Simulation summary

barium yttrium palladium oxide (BaY2PdO5) in P4/mbm | DFT (r2SCAN) | bulk elastic modulus 146 GPa